- BaTi2HfO6 (I-42m, no. 121): PBEsol density 7.152 g/cm3, average nearest-neighbor distance 2.088 Å, unit-cell edge length a 5.476 Å, unit cell dimension c 7.861 Å, average distance from the Ti site to its 6 nearest neighbors 2.025 Å
- InSbPAs (Pmm2): PBE+D3(BJ) (remark: doubtful) mean magnitude of the group velocity on the Fermi surface 6.167 10⁵ m/s
- CsRbFCl (P4mm, no. 99): vdW-DF-cx shear modulus (VRH average) 7.25 GPa, Young's modulus E in the Hill approximation 19.05 GPa, elastic constant C11 28.99 GPa, elastic constant C12 15.81 GPa, elastic constant C13 9.43 GPa
- barium ditelluride (BaTe2) (I4/mcm, no. 140), biaxially strained by +2% in the (001) plane: PBEsol (remark: without LO-TO splitting) highest-frequency Γ mode without LO–TO splitting 171 cm^-1
- NiWO4 (P2/c), +3% uniaxial strain along [100]: PBEsol (remark: not the ground state) lowest zone-center optical phonon frequency (negative if imaginary) 96.34 cm^-1
- Al4GeSiS10 (Pmn21, no. 31), +1.6% biaxial (001) strain at constant perpendicular cell length: PBE (remark: doubtful) harmonic mean of the directional hole effective masses 1.549 m₀
- In2B3N3P2 (Cm, no. 8), at 5 GPa: r2SCAN theoretical lowest direct band-gap energy E_dir 1.161 eV
- KMo2AgC2 (P-6m2, no. 187), uniaxial strain ∥ [0001]: -1.5%: SevenNet-l3i5 (machine-learned potential) V/N 16.1 A^3/atom